formula	case	functional	remark	result
the reaction BHCl* → BH* + Cl* on Mo(110)	-	RPBE//rev-vdW-DF2	not checked against measurements	energy of reaction with all species adsorbed separately -0.65 eV
amorphous phase of In-Ga-Zn-O with 1:4:1 cation stoichiometry	O atom (of a hydroxyl; neighbours In at 2.16 Å (which has 6 O), In at 2.45 Å (6 O); H at 0.970 Å; 0.97 Å from the defect) at interstitial H (charge +1; as a hydroxyl; nearest metals In at 2.5 Å, In at 2.7 Å, Ga at 3.0 Å, In at 3.2 Å and In at 3.3 Å)	HSE06 on r2SCAN geometries	such values missed their lab check; a learned potential made the glass; the sign means little, as η is near 1	¹⁷O NMR quadrupolar coupling parameter C_Q 6.87 MHz; quadrupolar asymmetry 0.85
EtCOOH adsorbed on bare TiN(100)	adsorbed as the whole molecule, 0.86 per square nanometre	rev-vdW-DF2	at best metastable, as a reacted form is lower in r2SCAN+rVV10	shortest adsorbate–surface O–Ti distance 2.18 Å
wurtzite Al0.67Sc0.33N with Be on 6.25% of the cation sites and compensating vacancies on 2.08% of the N sites	stress-free, one quasi-random Al29Sc16Be3N47 cell	r2SCAN+rVV10	-	(Z*11 + Z*22)/2 of N, mean, with axis 3 along c -2.75 e; mean Born dynamical charge of N along [0001] or [001] (c axis) -2.92 e
gas-phase ion-pair formation e⁻ + tBuNH2 → CH3C(CH2)(CH3)NH2⁺ (rearranged) + H⁻ + e⁻	parent molecule: tert-butylamine	r2SCAN-D4//ωB97X-D3(BJ)	not checked against measurements	thermochemical threshold at 0 K 8.36 eV
gas-phase reaction ZnMeEt → ZnHMe + C2H4	-	r2SCAN-D4//PBE0-D3(BJ)	not checked against measurements	ΔH‡ (298 K), one step 175.3 kJ/mol
amorphous phase of In-Ga-Zn-O with 1:2:1 cation stoichiometry	O atom (bonded to 1 In and 2 Ga; 3.74 Å from the defect) at an O vacancy (charge +2; the missing O was bonded to 1 In and 2 Ga; nearest metals Ga at 2.0 Å, In at 2.4 Å, Ga at 2.6 Å, Zn at 2.6 Å and In at 3.2 Å)	DFT-r2SCAN	not checked against measurements; a learned potential made the glass; includes a lasting rearrangement of the glass; without the cell's charged background, about 0.2 eV higher per unit of positive charge; with the core hole its sign may differ	O 1s binding energy shift without final-state effects, relative to the O average in the defect-free film 0.40 eV; initial-state contribution to the O 1s binding energy shift, referenced to the same atom with no defect present -0.17 eV
Si4O5N2/Si(001) interface	Si dangling bond (backed by two N and one O) with added F (charge 0; 4.1 Å into the amorphous Si4O5N2 from the interface; nearest its centre are F at 0.8 Å, Si at 0.8 Å and O at 1.9 Å) in a stack	PBEsol on HSE06 geometries	atoms' shifts narrowly missed their lab check; one small model of the interface	defect-induced initial-state ΔEB(Si 2p) for one atom at a distance of 2.9 Å from the defect center 0.01 eV; defect-induced initial-state ΔEB(N 1s) for one atom at a distance of 3.2 Å from the defect center -0.03 eV; defect-induced initial-state ΔEB(Si 2p) for one atom at a distance of 3.2 Å from the defect center 0.04 eV; defect-induced initial-state ΔEB(Si 2p) for one atom at a distance of 3.3 Å from the defect center 0.02 eV; defect-induced initial-state ΔEB(Si 2p) for one atom at a distance of 3.6 Å from the defect center -0.03 eV; defect-induced initial-state ΔEB(O 1s) for one atom at a distance of 3.7 Å from the defect center -0.08 eV
reaction Ru(Me-amd)(CO)2* → Ru(CO)2* + Me-amd* on Ru/Si-terminated CsCl-type RuSi(110)	Me-amd: N,N'-dimethylacetamidinate	rev-vdW-DF2	this method puts whole depositions too far uphill	energy of reaction with all species adsorbed separately 0.17 eV
substrate-free ZrO2 film with a thickness of 6 cation layers, cut parallel to the (001) plane of the polar Pca21 crystal	polar axis: c, cell area: 27 Å², positive face: N replaces O, negative face: H⁺ added, 1 of each per cell	one-shot HSE06 on r2SCAN+rVV10 orbitals and geometries	not checked against measurements; sensitive to the arrangement of H; the k-mesh can miss a band edge	electron affinity of the P+ face measured from the bulk EC 3.26 eV; bulk-based EA of the negatively polarized surface 1.91 eV
electron-induced dipolar dissociation of gaseous ReO3F into O⁻ and ReO2F⁺	-	B2GP-PLYP-D3(BJ)//ωB97X-D3(BJ)	not checked against measurements	thermochemical threshold at 0 K 14.94 eV
loss of one N(CH3)2 ligand from Al(N(CH3)2)2(Me-amd)* to give Al(N(CH3)2)(Me-amd)* + N(CH3)2* on Al3Sc(111) (Al/Sc-terminated)	Me-amd: N,N'-dimethylacetamidinate	RPBE//rev-vdW-DF2	the barrier may be too low, as DFT didn't follow the whole path	activation energy from the adsorbed reactant 0.51 eV; Ea,app (from the gas-phase reactant) 0.57 eV
clean α-Al2O3(0001)	N atom (bonded to 2 C and Si, and to Al of the surface) of intact adsorbed SiMe3(NMe2), coverage 0.73 × 10¹⁴ cm⁻²	PBEsol ΔSCF on r2SCAN+rVV10 geometries	its lab check passed, but had no case like this	N 1s XPS peak position on a binding-energy scale zeroed at the adsorbate-free surface's vacuum level and calibrated with one measured line 405.02 eV
gas-phase dissociation Al(OMe)3⁺ (rearranged) → Al(OMe)2⁺ + OCH3	-	ωB97M-V//ωB97X-D3(BJ)	not checked against measurements	fragmentation energy at 0 K 2.62 eV
electron-induced dipolar dissociation of gaseous AsI2 into I⁻ and AsI⁺	-	PBE0-D3(BJ)//ωB97X-D3(BJ)	not checked against measurements	thermochemical threshold at 0 K 7.57 eV
tetragonal (P42/nmc) ZrO2 co-doped with 12.5 at.% Y and 12.5 at.% Ta (cation basis)	stress-free, Zr24Y4Ta4O64 SQS supercell, one configuration	r2SCAN+rVV10	this method missed its lab check	total energy relative to the ferroelectric orthorhombic phase (Pca21) -11.7 meV per formula unit